tetragonal BaMg₂Bi₂ (#139), neutral missing Ba atom (V_Ba), 45-atom cell
functional: r2SCAN
average outward relaxation of the first-neighbor shell around the defect: 0.001 angstrom
maximum change in position of a host atom: 0.122 angstrom

cubic Laves phase PuRu₂, neutral Ru-on-Pu antisite (Ru_Pu), 24-atom cell
functional: BEEF-vdW
density of states within about 0.4 eV of the Fermi energy: 2.385 states/eV per atom
spin polarization around the Fermi energy: 21.73 %
net spin magnetic moment per cell: 16.54 μ_B
largest local magnetic moment (spin contribution): 4.857 μ_B

MgAg6Al (P4/mmm)
functional: LDA
density of states within about 0.4 eV of the Fermi energy: 0.280 states/eV per atom

trigonal Hf₂NiCu₃Ga₂ (#156)
functional: MACE-MPA-0 (machine-learned potential)
C44: 65.40 GPa
ν_VRH: 0.300
longitudinal wave speed cL in a polycrystal: 4.720 km s⁻¹
S-wave velocity of the polycrystalline material: 2.523 km s⁻¹
θD^el: 340.3 K

rhombohedral Hf₃Ru₄Al (#166)
functional: OFR2
density of states within about 0.4 eV of the Fermi energy: 0.422 states/eV per atom

orthorhombic Ca₃SnF₂ (#63), Ca-site Ag (Ag_Ca) (4-fold site), 1 in 12
functional: PBEsol
energy of substitution: 2.7 eV

Y₈Ti, (100) film, about 10 Å thick ({110} on the underlying cubic axes), with Sc for the outermost Y
functional: r2SCAN
calculated band gap Eg: 0.0 eV

cubic Ta₃Pt (#223)
functional: PBEsol
enthalpy of formation: -0.4 eV/atom

tetragonal YSc₂Al(110) slab (#99), 9.4 Å film
functional: HSE06
vacuum work function: 3.1 eV

monoclinic Zn₃GaAlN₄ (#9), neutral Zn-on-Ga antisite (Zn_Ga), 36-atom cell, from the pure elements
functional: HSE06
remark: doubtful: it includes the strain energy of another functional's geometry
defect formation enthalpy ΔHf: 2.3 eV

Hf3Pt2NiAl3 (P-62m)
functional: PBEsol
minimum optical phonon frequency ω_min at the Γ point (imaginary modes negative): 102.3 cm-1

orthorhombic Ti₃Nb₁₃ (#38), Nb-site Sn (Sn_Nb) (site 3 of 7), 1 in 26
functional: PBEsol
density of states within about 0.4 eV of the Fermi energy: 1.355 states/eV per atom